With GGA-PBEsol, we obtain for a film with its surfaces parallel to the (110) planes of strontium pyrovanadate (ca. 12 Å thick, in the ordered crystal's own setting) an electron affinity (EA) of 2.8 eV.
Calculations on LuSeO3Cl (Pnma) with HISS yield a calculated minimum direct energy gap of 6.942 eV.
Calculations on a film with its surfaces parallel to the (010) planes of IrRh2In3 (film thickness ~13 Å, {110}-oriented with respect to the parent cubic axes, Zn in place of the outermost In) with r²SCAN yield a DOS within ~0.2 eV of EF of 0.424 states/eV per atom.
With GGA-PBEsol, we obtain for a Va_N (q = 0) center (site 8 of 8) in ordered In0.25Ga0.125Al0.625N (Cm, monoclinic) (32 atoms/cell) (remark: doubtful: the moment doesn't fit the electron count, so bands are partly filled on this k-mesh) a total spin moment ms of the cell of 0.555 μ_B and a maximum local spin moment of 0.044 μ_B.
With HSE, we obtain for ordered Sr0.25Ca0.75Ag2Al2 (I4mm, tetragonal) a DOS within ~0.4 eV of EF of 0.425 states/eV per atom and a mixing energy relative to SrAg2Al2 and CaAg2Al2 in the P4/nmm structure of 0.504 meV atom⁻¹.
Calculations on a Pd_Sc (q = 0) center (site 2 of 2) in Sc3Pd12Sb (P4/mmm, tetragonal) (32 atoms/cell) with r²SCAN yield a mean outward relaxation of the nearest neighbours around the defect of -0.014 Å and a maximum atomic displacement in the host lattice of 0.191 Å.
Calculations on the (11-20) surface of InAl4P4As (R3m) (7.9 Å film) with PBEsol+D3(BJ) yield an electron affinity (EA) of 4.2 eV.
With r2SCAN+SOC, we obtain for the (10-10) facet of Zr3PtCu2Al3 (P-62m, hexagonal) (d_slab = 11.4 Å) a WF of 3.3 eV.
With LDA, we obtain for cubic rhenium trioxide a DOS within ~0.4 eV of EF of 0.234 states/eV per atom.
Calculations on a N_C center (site 1 of 2) in Ti4C3Bi (P6_3/mmc, hexagonal) (with 4.17% nitrogen) with r²SCAN yield a DOS within ~0.4 eV of EF of 0.483 states/eV per atom.
Calculations on PdNiGe2 (P2_1/m, monoclinic) with HISS yield a DOS within ~0.4 eV of EF of 0.225 states/eV per atom.
With r²SCAN, we obtain for the (11-20) facet of YSc2Pd4Zn (R-3m, rhombohedral) (d_slab = 6.8 Å) a specific surface energy of 1.2 J m⁻².